ZrPtSi2 in No. 31, (100) facet, 4.1 Å slab
functional: DFT (LDA)
average DOS within approximately ±0.2 eV of the Fermi level: 0.478 states/eV per atom